First-principles data

(111)-oriented polar orthorhombic HfO2 (space group Pca2_1) between short-circuited (0001)-oriented rhenium electrodes, 6 cation layers, hexagonal close-packed Re strained into lattice match with the film, sharp-interface monodomain model, P relative to Fm-3m fluorite | r2SCAN+rVV10 (remark: this method missed its lab check; includes any change in the interface's bonding) | ΔφBn on switching P from pointing toward the electrode to pointing away from it: -0.19 eV | effective screening length λ_eff: -0.025 Å
(001)-oriented polar orthorhombic Hf0.5Zr0.5O2 (space group Pca2_1) between short-circuited (110)-oriented tungsten electrodes, 8 cation layers thick, ordered alloy under -2% biaxial strain, bcc W strained to match the film, abrupt interfaces, single domain, polarization relative to cubic fluorite | r2SCAN+rVV10 (remark: this method missed its lab check; includes any change in the interface's bonding) | ΔφBn on switching P from pointing toward the electrode to pointing away from it: -0.39 eV | effective screening length λ_eff: -0.027 Å